Calculated properties

AgCuO4V2 (space group No. 187) by HSE06 (remark: doubtful: it relaxed to a cell whose proportions differ from the given one's by over 8%) => energy of formation -1.88 eV/atom
Cu2S3TeV (space group No. 8) by r2SCAN+D3(BJ) => energy of formation -0.53 eV/atom
ordered Hf0.5Zr0.5B2 (space group No. 51), superlattice with 2/2 periodicity by PBEsol => energy of formation -1.08 eV/atom
HgLiRbTe (space group No. 216) by AM05 => energy of formation -0.57 eV/atom
CdS3Zn2 (space group No. 186) by r2SCAN => energy of formation -0.91 eV/atom
CSc5 (space group No. 166) by HSE06 => energy of formation -0.27 eV/atom
Br3ClS4Zr2 (space group No. 1) by BEEF-vdW => energy of formation -1.38 eV/atom
Zr2InC (space group R3m) by r2SCAN => energy of formation -0.84 eV/atom
ordered Mg0.5Hg0.5S (space group No. 26) by PBEsol => energy of formation -0.81 eV/atom
Sb2Zn (space group No. 71) by HSE06 => energy of formation 0.13 eV/atom
AuGaMg2Pt (space group No. 15) by r2SCAN => energy of formation -0.64 eV/atom
Fe6Ge2Si (space group No. 189) by OFR2 (remark: doubtful: it includes the strain energy of another functional's geometry) => energy of formation -0.14 eV/atom
N3Ta2W (space group No. 8) by r2SCAN => energy of formation -0.95 eV/atom
InSe2Ta (space group No. 187) by LAK => energy of formation -0.71 eV/atom
ordered BaS0.5Te0.5 (space group No. 160) by mBEEF => energy of formation -1.98 eV/atom
B2 VRu (space group Pm-3m) by r2SCAN => energy of formation -0.28 eV/atom
Mg2ScWO6 (space group R3) by r2SCAN+D3(BJ)-ATM => energy of formation -2.90 eV/atom
Ga3SbSe4Te2 (space group No. 8) by PBEsol => energy of formation -0.33 eV/atom
LiPtTlZr (space group No. 216) by PET-OMat-S (machine-learned potential) => energy of formation -0.56 eV/atom
Al2NbRh (space group No. 123) by HSE06 => energy of formation -0.87 eV/atom
Sr3Hg2Mg2P4 (space group P-3m1) by HSE06 => energy of formation -0.79 eV/atom
ordered Ga0.75Al0.25As (space group No. 6) by LDA (remark: doubtful: it includes the strain energy of another functional's geometry) => energy of formation -0.34 eV/atom
Sc2ZrZn (space group P4/mmm) by RPA@r2SCAN => energy of formation -0.19 eV/atom
In6Al2N5As3 (space group Cm) by PBEsol => energy of formation -0.12 eV/atom
Sr2Cu2MgO2Se2 (space group I4/mmm) by r2SCAN+D3(BJ)-ATM => energy of formation -1.91 eV/atom
Na2O4SbY (space group No. 10) by SevenNet-l3i5 (machine-learned potential) => energy of formation -2.01 eV/atom
Bi4O4STe (space group No. 65) by LDA => energy of formation -1.17 eV/atom
Bi3CsMgZn3 (space group No. 25) by MACE-MPA-0 (machine-learned potential) => energy of formation -0.13 eV/atom
PSc2Se (space group No. 123) by r2SCAN => energy of formation -1.80 eV/atom
PtS3TeZr (space group No. 156) by LDA => energy of formation -1.02 eV/atom
ordered Zn0.75Hg0.25Se (space group No. 38) by LDA => energy of formation -0.49 eV/atom
BaLaN (space group No. 129) by PBEsol => energy of formation -0.78 eV/atom